According to PET-OMat-S+D3(BJ) (machine-learned potential), TlAgK<sub>2</sub>F<sub>6</sub> (space group Fm-3m) has a volume of 19 Å³ per atom.